With PBE0-1/3+SOC, we obtain for BaRaPb2F8 (P4/mmm) a shear modulus (Hill average) of 24.21 GPa, a Young's modulus (Hill average) of 64.56 GPa, a highest zone-centre vibration of the computed cell of 328.8 cm⁻¹, an energy of mixing from BaRa3F8 and BaPb3F8 in the Pm-3m structure of 9.275 meV/atom, a Poisson's ratio (Hill average) of 0.334 and a longitudinal speed of sound in a polycrystal of 3.779 km/s.
Calculations on AgRu2 (I4/mcm) with HISS yield a density of states within about 0.2 eV of the Fermi level of 0.536 states/eV per atom.
With AM05, we obtain for In2Al3As3P2 (R3m) a volume of 24.3 Å³/atom.
With DFT (PBEsol), we obtain for Zr2PtPd (Cmmm) a bulk modulus of 151 GPa.
With N12, we obtain for VRuCoSi3 (R3m) (+1% biaxial strain in the (0001) plane) a calculated band gap of 0.00 eV.
Calculations on Nb3V2Zn (Cmmm) with DFT (PBEsol) yield a calculated band gap of 0.00 eV.
Calculations on RbKAlF5 (Pmmm) with DFT (PBEsol) yield an energy of formation of -3.26 eV/atom.
With DFT (PBEsol), we obtain for NaHS (P2_1/m) (remark: without LO-TO splitting) a top optical phonon of 2502 cm-1.
With HSE06 hybrid DFT, we obtain for antiperovskite Sc3InN (-2.4% uniaxial strain along [110]) a density of states within about 0.2 eV of the Fermi level of 0.394 states/eV per atom, an energy relative to the unstrained cell of 7.327 meV/atom and a uniaxial stress, positive in tension of -5.684 GPa.
With HSE06 hybrid DFT, we obtain for MgAg2SiS4 (I-42m) a calculated band gap of 2.67 eV.
Calculations on LaCuS2 (Pmma) with r2SCAN meta-GGA yield a lowest optical phonon at the zone centre (negative if imaginary) of 29.77 cm⁻¹.
With DFT (PBEsol), we obtain for CoNi3Cu2 (P3m1) a volume of 10.7 Å³/atom.
Calculations on AgSn2Te3 (Immm) with r2SCAN meta-GGA yield an energy of formation of -0.20 eV/atom.
Calculations on VHf2S2Se4 (C2) with DFT-LDA yield a net moment of 0.12 μB/atom.
With TASK, we obtain for CsInS2 (I4/mcm) a calculated band gap of 3.66 eV.
Calculations on Ca6TiS8 (Fm-3m) with DFT (PBEsol) (remark: doubtful) yield a mean electron mass of 1.25 m_e.